AgCuF4 (P21/c)
functional: DFT (r2SCAN)
separation of the two highest valence bands in the VBM spin channel: 0.19 eV

LaPtO₃ (Pbcm)
functional: DFT (r2SCAN)
separation of the two highest valence bands in the VBM spin channel: 0.00 eV

Mg₁₄FeAlO₁₆ (Pmmm)
functional: r²SCAN+U
separation of the two highest valence bands in the VBM spin channel: 0.17 eV

LaMoO₄ (C2/c)
functional: r²SCAN+U
separation of the two highest valence bands in the VBM spin channel: 0.02 eV

Ba2AgOsO6 (I4/m)
functional: DFT (r2SCAN)
separation of the two highest valence bands in the VBM spin channel: 0.38 eV

CaCuO₂ (C2/m)
functional: DFT (r2SCAN)
separation of the two highest valence bands in the VBM spin channel: 0.54 eV

AgFe₂Mo₃O₁₂ (P-1)
functional: r²SCAN+U
separation of the two highest valence bands in the VBM spin channel: 0.08 eV

Cs2TiBr4 (I4/mmm)
functional: r²SCAN+U+rVV10
separation of the two highest valence bands in the VBM spin channel: 0.00 eV

BiMg30CoO32 (P4/mmm)
functional: r²SCAN+U
separation of the two highest valence bands in the VBM spin channel: 0.00 eV
absolute VBM↑–VBM↓ separation: 0.81 eV

Na₂Sc₂TcO₆ (C2/m)
functional: DFT (r2SCAN)
separation of the two highest valence bands in the VBM spin channel: 0.01 eV

Sr₆MgRu₂O₁₂ (C2/m)
functional: DFT (r2SCAN)
separation of the two highest valence bands in the VBM spin channel: 0.00 eV

Pu(BH₄)₃ (Fm-3c)
functional: DFT (r2SCAN)
separation of the two highest valence bands in the VBM spin channel: 0.01 eV